Calculated properties

| formula | space group | system | expt. | theory | remark | result |
|---|---|---|---|---|---|---|
| RbPrMn4P4 | #123 | - | - | DFT-r2SCAN | - | E_form -0.85 eV per atom |
| LaFe2H6 | #191 | - | - | DFT-r2SCAN | - | highest magnetic moment on any atom 2.09 μB; μ_0M_s 0.00 T; absolute value of the spin polarization at E_F 0.00 %; ferromagnetic stabilization energy relative to the lowest competing magnetic order -27 meV per magnetic atom |
| Mg4ZnO5 | C2/m | - | - | G0W0 with the Bethe-Salpeter equation (from r2SCAN) | estimated for the indirect exciton, with the direct one at 6.38 eV | calculated optical band gap (G0W0-BSE) 5.84 eV |
| LiCaGe2 (103) | #62 | - | - | DFT-r2SCAN | - | surface energy per unit area 0.65 J m⁻² |
| In2Nb3S6 | #155 | - | - | DFT-r2SCAN | - | elastic shear modulus 24 GPa; Young's modulus 58 GPa |
| Fe3Co4 (110) | #139 | - | - | DFT-r2SCAN | - | E_vac − E_F 4.92 eV |
| Magnéli phase tetravanadium heptoxide | - | - | - | DFT-HSE06 | - | highest magnetic moment on any atom 1.47 μB; μ_0M_s 0.00 T; ferromagnetic stabilization energy relative to the lowest competing magnetic order -1 meV per magnetic atom |
| ferric selenite (Fe2(SeO3)3) | #176 | - | - | DFT-HSE06 | - | calculated band gap 3.65 eV |
| Ca4AuGa3 | #25 | - | - | DFT-PBEsol | - | E_form -0.54 eV per atom |
| sodium tetratellurite (Na2Te4O9) | #2 | (010) surface | - | DFT-r2SCAN | - | valence band maximum below the vacuum level 6.26 eV |
| D03 Fe3Ga | Fm-3m | (100) surface | - | DFT-PBEsol | - | E_vac − E_F 4.38 eV |
| Ti8C3N2 | #12 | - | - | r2SCAN+DMFT at 600 K with a fixed double counting, paramagnetic | - | DMFT-calculated electronic gap of the paramagnet 0.0 eV; m*/m_DFT from DMFT 1.15 |
| hexagonal FeInO3 | - | - | - | DFT (HSE06) | - | HSE06 starting-point band gap for G0W0 3.06 eV |
| InOF | Fddd | (100) surface | - | DFT-r2SCAN | - | surface energy per unit area 1.14 J m⁻² |
| La2MgNiO6 | #148 | - | - | r2SCAN+U | - | average volume per atom 11.4 Å³/atom |
| NaCaBe2(BO3)2F | #9 | - | - | DFT-r2SCAN | - | E_form -2.94 eV per atom |
| CaMgNi4 | #216 | - | - | DFT-r2SCAN | - | average volume per atom 14.0 Å³/atom |
| Al2O3 | Cmc21 | - | Al2O3 (phase not stated): bulk modulus = 239 GPa | DFT-r2SCAN | - | K_0 93 GPa |
| Ag8Se | #65 | - | - | DFT-r2SCAN | - | density 9.29 g/cm^3; formation energy with respect to competing phases 32 meV per atom; cohesion energy 2.84 eV per atom; electronic density of states at the Fermi level N(E_F) 0.22 per eV per atom |
| MnTe | F-43m | - | MnTe (P63/mmc): cohesive energy = 585 kJ/mol, or 3.03 eV per atom (heats of formation); MnTe (hexagonal, P63/mmc): density = 6 g/cm³ (298 K) | r2SCAN+rVV10 | - | density 4.91 g/cm^3; formation energy with respect to competing phases 29 meV per atom; cohesion energy 3.52 eV per atom |
| NaCuSe2 | #58 | - | - | DFT-HSE06 | - | calculated min. direct gap 1.48 eV |
| MgAl2SiN4 | #31 | element: N | - | DFT-r2SCAN | - | mean screening shift of the N 1s core level 1.64 eV |
| Hf5CuBi3 (0001) | #193 | - | - | DFT-r2SCAN | - | surface energy per unit area 1.28 J m⁻² |
| Mn2Fe3Cr(PO4)6 | #1 | - | - | DFT-HSE06 | - | magnetization M 0.06 Bohr magnetons per atom |